Simulation summary

compound  system  method  remark  core-level Ir 4f7/2 binding energy (from the Fermi level, calibrated to one measured line) [eV]  core-level Ir 4f7/2 binding-energy shift (relative to the substrate's own line) [eV]
Ir(111) with one fcc-bound O atom per four top-layer Ir atoms (2×2 periodicity)  surface Ir atom (bonded to 9 Ir, and to N of the adsorbate; 1.1 Å below the adsorbate-free surface's top heavy atom) beside reacted SiH3(NMe2) (split into C2H7NSi (on Ir and O), H (on Ir) and OH (with O from the slab, with no bond to the surface)), coverage 0.98 per nm²  RPBE ΔSCF on r2SCAN+rVV10 geometries  its lab check passed, but had no case like this; other products may be lower  60.75  -0.05